Calculated properties

Crystal, Case, Functional, "E_HOMO (slab, before reaction, vs. vacuum) [eV]", E_LUMO − E_vac of the slab before reaction [eV], Change in the slab's outward dipole per simulation cell on going from the unreacted surface to the saddle point [e Å]
β-Si3N4(0001) with 6.0 NH2 and 6.0 NH per nm², "etch step (*N)ZrF3 + HF(g) → *NH + ZrF4(g) (HF breaking the last Zr-N back bond; once the site has reacted with 2 HF; Zr in place of the reacting Si atom; the site also has a dative bond to *NH2), 1.50 nm² cell", r2SCAN+rVV10, -5.08, -1.20, -0.34